{"formula": "double perovskite Sr2AlTaO6", "sg": "Fm-3m, no. 225", "xc": "DFT (PBE)", "net spin moment [μB/atom]": 0.0}
{"formula": "orthorhombic PbCrO3", "sg": "Imma, no. 74", "xc": "r2SCAN+rVV10", "net spin moment [μB/atom]": 0.4}
{"formula": "orthorhombic Sc2H", "sg": "Pmc2_1, no. 26", "xc": "DFT (PBE)", "net spin moment [μB/atom]": 0.0}
{"formula": "monoclinic Li3AlSiO5", "sg": "P2_1, no. 4", "xc": "r2SCAN+D4", "net spin moment [μB/atom]": 0.0}